Computed values

At the BEEF-vdW level, the (110) surface of FeNi3 (space group P4/mmm) (3.5-Å-thick slab) shows an E_vac − EF of 4.92 eV.
At the LDA level, the (0001) surface of In3Ir2 (space group P-3m1) (16.5-Å-thick slab) shows an E_vac − EF of 4.40 eV.
According to PET-OMat-S (machine-learned potential), Co3RhMn4 (space group I4/mmm) (remark: without LO-TO splitting) has a highest-frequency Γ mode without LO–TO splitting of 297 cm⁻¹.
At the LDA level, the (100) surface of CdCsAs (space group P4/nmm) (13.8-Å-thick slab) shows an ionization potential (IP) of 3.08 eV.
According to GGA-PBEsol, PtK2IBr3 (space group Amm2) has an average electron effective mass of 0.61 m_e.
According to HSE06+D3(BJ), ZrSnPt2S8 (space group P-3m1) has a calculated maximum gap around the Fermi energy of 1.234 eV and a calculated energy gap between occupied and unoccupied states of 1.234 eV.
According to GGA-PBEsol, a sheet of RhTeCl has an ionization potential (IP) of 5.42 eV.
According to r²SCAN, CsClF2 (space group C2/m) has a calculated maximum gap around the Fermi energy of 4.165 eV and a calculated energy gap between occupied and unoccupied states of 4.165 eV.
At the GGA-PBEsol level, the (100) surface of Mg2ZnSSe2 (space group Cmc21) (18.5 Å film) shows a surface energy per unit area of 0.50 J m-2.
According to optB88-vdW, In_Ga in GaPt5Mg (space group P4/mmm) (1 out of 4) has a density of states within about 0.4 eV of the Fermi energy of 0.751 states/eV per atom.
According to GGA-PBEsol, the (100) surface of CoCu2Sr2O2Se2 (space group I4/mmm) (5.8-Å-thick slab) has a mean nearest-neighbour distance of 2.250 Å, a vertical distance between the film's topmost and bottommost nuclei of 4.530 Å and a closest atom–atom distance of 1.843 Å.
At the LDA level, a neutral As interstitial in InGa3Al2As6 (space group P1) (24-atom cell, from the pure elements) (remark: doubtful: it includes the strain energy of another functional's geometry) shows a formation energy E_f of 2.71 eV.
According to GAM, V_Au^{0} in In3AgAu3Pd2 (space group P-62m) (calculated in a cell of 27 atoms) has a density of states within about 0.4 eV of the Fermi energy of 0.358 states/eV per atom.
At the r²SCAN level, InPd2Zr3 (space group P4/mmm) shows a volume of 19.7 A^3/atom.
At the EAM (force field) level, FePd4Ni7 (space group P2/m) shows a volume of 12.5 A^3/atom.
According to r²SCAN, ordered Ba0.75Ca0.25Se (space group P4/mmm) has a lattice parameter along the a axis of 4.611 Å and a lattice parameter c of 12.95 Å.
At the GGA-PBEsol level, the (100) surface of Cu5Pd2Rh (space group I4/mmm) (5.7-Å-thick slab) shows an E_vac − EF of 5.00 eV.
At the r2SCAN+rVV10 level, La2Ir2Ni (space group Immm) shows a volume of 20.7 A^3/atom.
According to r²SCAN, WPd7Pt (space group Imm2) has a ρ_calc of 13.86 g cm⁻³, a mean nearest-neighbour distance of 2.689 Å, a lattice parameter along the a axis of 3.930 Å, a lattice constant b of 8.272 Å, a lattice parameter c of 8.284 Å and a mean nearest-neighbour (NN) distance of platinum for a coordination number of 12 of 2.783 Å.
At the r²SCAN level, V_O^{0} (2-fold site) in ZnSnGe2O6 (space group R3) (40-atom simulation cell, with respect to the elemental phases) (remark: doubtful: a label or description may not fit the structure that was computed) shows a formation energy E_f of 2.13 eV.
At the LDA level, the (100) surface of NbSiSb (space group P4/nmm) (7.3-Å-thick slab) shows a density of states within about 0.2 eV of the Fermi energy of 0.649 states/eV per atom.
At the HISS level, In2Se (space group P63/mmc) (remark: doubtful) shows a density of states within about 0.4 eV of the Fermi energy of 0.226 states/eV per atom.
According to HSE06, the (100) surface of Ga3RhLa (space group I4mm) (4.3-Å-thick slab) has a calculated bandgap energy of 0.00 eV.
At the r²SCAN level, the (100) surface of In2GaAsSb2 (space group I-4m2) (8.8 Å film) shows an ionization potential (IP) of 4.77 eV.